Zn2AuPd6, thin film exposing the (010) face, ~11 Å slab cut parallel to {001} of the tetragonal parent structure, with Pt occupying the outermost Pd sites by PBEsol → calculated band gap 0.00 eV
AuYSi (P6_3mc), Zr_{Y} defect, sublattice concentration 1/8 by HSE06 → substitution energy 1.23 eV